| Compound | Symmetry | System | Functional | Result |
|---|---|---|---|---|
| Cs2MnZnF6 | Fm-3m | - | PBEsol+DMFT | long-time d-shell moment in the paramagnet (maximum over sites) 4.923 μB; maximum equal-time d-shell moment 4.931 μB |
| scheelite LuNbO4 | I41/a | (001) surface, 10.7 Å film | PBEsol+DMFT | long-time d-shell moment in the paramagnet (maximum over sites) 0.000 μB; maximum equal-time d-shell moment 1.395 μB |
| rock-salt HfN | Fm-3m | Mn substituting for Hf, 12.5% Mn | PBEsol+DMFT | long-time d-shell moment in the paramagnet (maximum over sites) 4.559 μB; maximum equal-time d-shell moment 4.611 μB |
| Co3NiSiGe | Pmn21 | neutral Si vacancy, 24-atom cell | PBEsol+DMFT | long-time d-shell moment in the paramagnet (maximum over sites) 0.664 μB; maximum equal-time d-shell moment 1.545 μB |
| Sc₃CoAl₃Sn₂ | P6̄2m, #189 | - | PBEsol+DMFT | long-time d-shell moment in the paramagnet (maximum over sites) 0.100 μB; maximum equal-time d-shell moment 1.384 μB; quasiparticle mass renormalisation 1.068 |
| Sc2FePt | Fm-3m | Ni substituting for Fe, 1 in 8 | PBEsol+DMFT | long-time d-shell moment in the paramagnet (maximum over sites) 0.468 μB; maximum equal-time d-shell moment 1.735 μB |
| Ti3C2Si | P63/mmc | - | PBEsol+DMFT | long-time d-shell moment in the paramagnet (maximum over sites) 0.051 μB; maximum equal-time d-shell moment 1.545 μB |
| CoAu2In2 | P3m1 | Ga substituting for Au (11-fold site), 1 in 12 | PBEsol+DMFT | long-time d-shell moment in the paramagnet (maximum over sites) 1.006 μB; maximum equal-time d-shell moment 1.624 μB |
| Gd4MnFe3Si4 | I-42m | - | PBEsol+DMFT | long-time d-shell moment in the paramagnet (maximum over sites) 1.257 μB; maximum equal-time d-shell moment 2.252 μB; quasiparticle mass renormalisation 1.570 |
| paramontroseite VO₂ | - | - | PBEsol+DMFT | long-time d-shell moment in the paramagnet (maximum over sites) 0.705 μB; maximum equal-time d-shell moment 1.584 μB |
| SrCuO6I | P312 | (11-20) surface, 5.1 Å film | PBEsol+DMFT | long-time d-shell moment in the paramagnet (maximum over sites) 0.000 μB; maximum equal-time d-shell moment 0.782 μB |
| NaLiMnS2 | P1 | neutral Li-on-Na antisite, 30-atom cell | PBEsol+DMFT | long-time d-shell moment in the paramagnet (maximum over sites) 4.758 μB; maximum equal-time d-shell moment 4.783 μB |
| Fe₄Pd₄Ni | I4/mmm, #139 | - | PBEsol+DMFT | long-time d-shell moment in the paramagnet (maximum over sites) 2.569 μB; maximum equal-time d-shell moment 2.797 μB |
| Hf₂VS₄Se₂ | P3̄m1, #164 | - | PBEsol+DMFT | long-time d-shell moment in the paramagnet (maximum over sites) 0.890 μB; maximum equal-time d-shell moment 1.967 μB |
| LaMnGe | P4/nmm, #129 | In_{Ge}, site fraction 1/8 | PBEsol+DMFT | long-time d-shell moment in the paramagnet (maximum over sites) 3.610 μB; maximum equal-time d-shell moment 3.749 μB |
| FeNi₂ | P3̄m1, #164 | - | PBEsol+DMFT | long-time d-shell moment in the paramagnet (maximum over sites) 1.893 μB; maximum equal-time d-shell moment 2.413 μB |